Calculated properties

[HSE] Mn2HF3 (space group C222): frequency of the strongest Raman line in HSE06 = 882 cm⁻¹, scattering efficiency of the strongest Raman line above 50 cm⁻¹ in HSE06 = 16.9 10⁻⁹ per cm and steradian, scattering efficiency of all the Raman lines above 50 cm⁻¹, longitudinal ones aside, in HSE06 = 60.3 10⁻⁹ per cm and steradian, share of the strongest Raman line in the spectrum's area, in HSE06 = 28 %, highest vibration at Γ, without the longitudinal shift, in HSE06 = 1229 cm⁻¹